DFT results

MnRh6Al5 intermetallic (space group Cmmm), (010)-oriented surface, film thickness 18.9 Å by r2SCAN → mean NN distance 2.551 Å, vertical distance between the film's topmost and bottommost nuclei 16.99 Å, separation of the closest pair of atoms 2.511 Å
Co3Si (space group Cmcm) by HSE06 (remark: doubtful: the cells may be in different spin or electronic states, so their differences needn't come from the stated change) → magnetization M 1.03 μB/atom
Sc4CN (space group C2/m), (010)-oriented surface, film thickness 8.1 Å by r2SCAN → surface formation energy 1.97 J m⁻²
hafnium tantalum silicide (HfTa4Si3) (space group I4/mcm), (101)-oriented surface, film thickness 6.8 Å by optB88-vdW (remark: doubtful: it includes the strain energy of another functional's geometry) → surface formation energy 2.18 J m⁻²
In3Se (space group R-3m), (10-10) surface, 4.5 Å film by HSE06 (remark: doubtful: it includes the strain energy of another functional's geometry) → surface formation energy 0.31 J m⁻²
titanium rhodium phosphide (TiRhP) (space group P31m) by OFR2 → density of states within about 0.4 eV of the Fermi energy 0.647 states/eV per atom
zirconium tin telluride (ZrSnTe4) (space group Cmc21) by r2SCAN+D3(BJ) → hole eff. mass (directional harmonic avg.) 0.421 m0
francium lithium magnesium telluride (FrLiMgTe2) (space group I-4m2), neutral magnesium vacancy defect, 25-atom host supercell, chemical potentials taken from the elemental phases by MS1 (remark: doubtful: it includes the strain energy of another functional's geometry) → E_form 4.02 eV